Simulation summary

PBEsol+DMFT run on orthorhombic copper germanium selenide [Imm2, orthorhombic], substitutional cobalt impurity at the copper site, 25% Co doping finished: largest long-lived d-shell local moment in the paramagnetic state = 1.862 Bohr magnetons, highest instantaneous on-site magnetic moment of the d electrons = 1.981 Bohr magnetons
PBEsol+DMFT run on tetragonal Cs2InCrI5Cl [I4mm, tetragonal] (remark: not the ground state) finished: largest long-lived d-shell local moment in the paramagnetic state = 3.494 Bohr magnetons, highest instantaneous on-site magnetic moment of the d electrons = 3.664 Bohr magnetons
PBEsol+DMFT run on IrCoNi2Al4 [R-3m], neutral Ir vacancy, 32-atom cell finished: largest long-lived d-shell local moment in the paramagnetic state = 0.431 Bohr magnetons, highest instantaneous on-site magnetic moment of the d electrons = 1.361 Bohr magnetons
PBEsol+DMFT run on orthorhombic Ca3CrN3(001) surface [Cmcm, orthorhombic], slab thickness = 7.5 Å finished: largest long-lived d-shell local moment in the paramagnetic state = 1.876 Bohr magnetons, highest instantaneous on-site magnetic moment of the d electrons = 2.393 Bohr magnetons
PBEsol+DMFT run on Mn2SnF6 [P-31m] finished: largest long-lived d-shell local moment in the paramagnetic state = 4.916 Bohr magnetons, highest instantaneous on-site magnetic moment of the d electrons = 4.925 Bohr magnetons
PBEsol+DMFT run on orthorhombic Y2FeC4 [Ibam, orthorhombic], neutral carbon vacancy (7-fold site), 28-site supercell finished: largest long-lived d-shell local moment in the paramagnetic state = 0.241 Bohr magnetons, highest instantaneous on-site magnetic moment of the d electrons = 1.746 Bohr magnetons
PBEsol+DMFT run on L12-ordered CoPt3, substitutional iron impurity at the cobalt site, 1 out of 8 finished: largest long-lived d-shell local moment in the paramagnetic state = 2.878 Bohr magnetons, highest instantaneous on-site magnetic moment of the d electrons = 3.031 Bohr magnetons
PBEsol+DMFT run on PtPd2Te6 [P-3m1], S substituting for Te (site 2 of 3), 1 in 24 finished: largest long-lived d-shell local moment in the paramagnetic state = 0.044 Bohr magnetons, highest instantaneous on-site magnetic moment of the d electrons = 0.837 Bohr magnetons
PBEsol+DMFT run on tetragonal Sc3TiIr4 [P4/mmm, tetragonal], neutral iridium vacancy (next to 6 Ir, 4 Sc and 4 Ti), 32-site supercell finished: largest long-lived d-shell local moment in the paramagnetic state = 0.113 Bohr magnetons, highest instantaneous on-site magnetic moment of the d electrons = 1.546 Bohr magnetons
PBEsol+DMFT run on tetragonal YCoC [P42/mmc, tetragonal], substitutional nitrogen impurity at the carbon site, 1 out of 8 finished: largest long-lived d-shell local moment in the paramagnetic state = 0.838 Bohr magnetons, highest instantaneous on-site magnetic moment of the d electrons = 1.614 Bohr magnetons
PBEsol+DMFT run on cubic ordered Nb3Se0.75S0.25 [Fm-3, cubic] finished: largest long-lived d-shell local moment in the paramagnetic state = 0.037 Bohr magnetons, highest instantaneous on-site magnetic moment of the d electrons = 1.722 Bohr magnetons, m*/m_band = 1.088
PBEsol+DMFT run on NiSbAs [Pmn21] finished: largest long-lived d-shell local moment in the paramagnetic state = 0.046 Bohr magnetons, highest instantaneous on-site magnetic moment of the d electrons = 1.003 Bohr magnetons
PBEsol+DMFT run on omega-titanium finished: largest long-lived d-shell local moment in the paramagnetic state = 0.127 Bohr magnetons, highest instantaneous on-site magnetic moment of the d electrons = 1.694 Bohr magnetons, m*/m_band = 1.212
PBEsol+DMFT run on Mg6Ir2Rh, film with its surfaces parallel to the (0001) planes, thickness ≈ 8 Å, indices referred to the ordered cell finished: largest long-lived d-shell local moment in the paramagnetic state = 0.029 Bohr magnetons, highest instantaneous on-site magnetic moment of the d electrons = 0.893 Bohr magnetons, m*/m_band = 1.015
PBEsol+DMFT run on cubic VFeCoGa [F-43m, cubic], substitutional germanium impurity at the gallium site, 25% Ge doping finished: largest long-lived d-shell local moment in the paramagnetic state = 0.661 Bohr magnetons, highest instantaneous on-site magnetic moment of the d electrons = 1.814 Bohr magnetons
PBEsol+DMFT run on TaCo2Ni [R-3m] finished: largest long-lived d-shell local moment in the paramagnetic state = 0.223 Bohr magnetons, highest instantaneous on-site magnetic moment of the d electrons = 1.435 Bohr magnetons, m*/m_band = 1.475
PBEsol+DMFT run on cubic Ag3VSe4 [P-43m, cubic], neutral silver self-interstitial, 32-site supercell finished: largest long-lived d-shell local moment in the paramagnetic state = 0.648 Bohr magnetons, highest instantaneous on-site magnetic moment of the d electrons = 1.836 Bohr magnetons
PBEsol+DMFT run on cubic ScTaRuFe [F-43m, cubic], substitutional hafnium impurity at the tantalum site, 1 out of 8 finished: largest long-lived d-shell local moment in the paramagnetic state = 0.114 Bohr magnetons, highest instantaneous on-site magnetic moment of the d electrons = 1.691 Bohr magnetons
PBEsol+DMFT run on cubic manganese(III) oxide, neutral manganese vacancy (site 1 of 2), 40-site supercell finished: largest long-lived d-shell local moment in the paramagnetic state = 3.914 Bohr magnetons, highest instantaneous on-site magnetic moment of the d electrons = 3.996 Bohr magnetons
PBEsol+DMFT run on trigonal Zr3TiSb2As2 [P3m1, trigonal] finished: largest long-lived d-shell local moment in the paramagnetic state = 0.086 Bohr magnetons, highest instantaneous on-site magnetic moment of the d electrons = 1.640 Bohr magnetons
PBEsol+DMFT run on cubic Mg2ScPd(110) surface [F-43m, cubic], slab thickness = 4.7 Å finished: largest long-lived d-shell local moment in the paramagnetic state = 0.000 Bohr magnetons, highest instantaneous on-site magnetic moment of the d electrons = 0.610 Bohr magnetons, m*/m_band = 1.001
PBEsol+DMFT run on 3R-silver aluminate, substitutional nickel impurity at the aluminum site, 25% Ni doping finished: largest long-lived d-shell local moment in the paramagnetic state = 1.371 Bohr magnetons, highest instantaneous on-site magnetic moment of the d electrons = 1.639 Bohr magnetons
PBEsol+DMFT run on tetragonal Mn2RuZnN [P4/mmm, tetragonal], substitutional cobalt impurity at the zinc site, 1 out of 8 finished: largest long-lived d-shell local moment in the paramagnetic state = 2.405 Bohr magnetons, highest instantaneous on-site magnetic moment of the d electrons = 2.889 Bohr magnetons
PBEsol+DMFT run on Mg4Rh2Ag3 [P-3m1], (0001) surface, 8.4 Å film finished: largest long-lived d-shell local moment in the paramagnetic state = 0.027 Bohr magnetons, highest instantaneous on-site magnetic moment of the d electrons = 0.934 Bohr magnetons, m*/m_band = 1.040